Simulation summary

crystal  symmetry  system  theory  result
LiBSe₂  I4̄2d, tetragonal  temperature: 300, grain: 20  r2SCAN+rVV10  highest principal lattice thermal conductivity (LTC) at 300 K from an r2SCAN phonon BTE calculation 11.32 W/(m K); r2SCAN-BTE orientationally averaged lattice thermal conductivity at 300 K in the isotopically pure limit 11.00 W/(m K); τ_4ph⁻¹/τ_tot⁻¹ for heat-carrying modes (r2SCAN-BTE, T = 300 K) 7.0 %; r2SCAN BTE mean free path Λ50 at 50% thermal conductivity accumulation at 300 K 68.7 nm; lattice thermal conductivity along the a axis at 300 K from the Boltzmann transport equation with r2SCAN 10.09 W/(m K); κL along b at 300 K (r2SCAN, phonon BTE) 10.09 W/(m K)
MgZn₂O₃  P6₃mc, hexagonal  temperature: 300  DFT (r2SCAN)  highest principal lattice thermal conductivity (LTC) at 300 K from an r2SCAN phonon BTE calculation 39.82 W/(m K); r2SCAN-BTE orientationally averaged lattice thermal conductivity at 300 K in the isotopically pure limit 38.00 W/(m K); τ_4ph⁻¹/τ_tot⁻¹ for heat-carrying modes (r2SCAN-BTE, T = 300 K) 7.8 %; r2SCAN BTE mean free path Λ50 at 50% thermal conductivity accumulation at 300 K 86.4 nm; lattice thermal conductivity along the a axis at 300 K from the Boltzmann transport equation with r2SCAN 39.82 W/(m K); κL along b at 300 K (r2SCAN, phonon BTE) 39.82 W/(m K)
SiTeS  P21/c  -  r2SCAN+rVV10  highest principal lattice thermal conductivity (LTC) at 300 K from an r2SCAN phonon BTE calculation 3.23 W/(m K)
RbTe₂O₆  P6₃mc, hexagonal  -  DFT (r2SCAN)  highest principal lattice thermal conductivity (LTC) at 300 K from an r2SCAN phonon BTE calculation 1.45 W/(m K)